DFT results

[DFT-HSE06] Mg2NiSi (P63/mmc), (10-10) surface, 7.1 Å film (remark: doubtful): work function = 3.5 eV
[mBEEF] TaWS₃Te, two-dimensional (2D) nanosheet (remark: doubtful): work function = 5.9 eV
[DFT-r2SCAN] Au₈In (100) surface (C2/m), 8.6 Å film: work function = 5.0 eV
[PBEsol+D3(BJ)] Ga₃PAs₂, slab model of the (010) surface, about 10 Å thick ({10-10} on the underlying hexagonal axes), with Bi for the outermost As (remark: doubtful): work function = 3.4 eV
[DFT-r2SCAN] Y₂Rh₂Zn (100) surface (C2/c), 9.5 Å film: work function = 3.3 eV
[DFT-r2SCAN] HfNb₂Ge, slab model of the (001) surface, about 8 Å thick (on the ordered crystal's own axes): work function = 4.2 eV
[DFT-HSE06] Ta₁₀Ge₇ (101̄0) surface (P3̄1m), 13.4 Å film: work function = 4.7 eV
[DFT-HSE06] PtNi₃ (112̄0) surface (R3̄m), 7.8 Å film (remark: doubtful): work function = 4.4 eV
[r2SCAN+SOC] BaPt4In6 (I-42m), (001) surface, 5.0 Å film: work function = 4.1 eV
[DFT-r2SCAN] LaIr₂In₂ (100) surface (I4/mmm), 6.4 Å film: work function = 4.0 eV
[optPBE-vdW] BaPtZn (112̄0) surface (P6₃/mmc), 4.4 Å film (remark: doubtful): work function = 2.8 eV
[BEEF-vdW] NbMo3S4Se4 (Cm), sheet, 2 layers: work function = 5.9 eV